Crystal, Space group, Functional, Result
Rb3SeF, Pm-3m, r2SCAN+rVV10, mass per unit volume 3.90 g cm⁻³; ΔE vs. competing phases -9 meV atom⁻¹; E_coh per atom 3.15 eV/atom
Rb2SrSe2O8, R-3m, r2SCAN, mass per unit volume 4.29 g cm⁻³; ΔE vs. competing phases -6 meV atom⁻¹; E_coh per atom 4.09 eV/atom
PtLaSi, I41md, r2SCAN, mass per unit volume 9.02 g cm⁻³; ΔE vs. competing phases -62 meV atom⁻¹; E_coh per atom 6.01 eV/atom; DOS at the Fermi level 0.63 per eV per atom
ZnNbTi2, P4/mmm, r2SCAN, mass per unit volume 6.28 g cm⁻³; ΔE vs. competing phases 25 meV atom⁻¹; E_coh per atom 4.43 eV/atom; DOS at the Fermi level 0.76 per eV per atom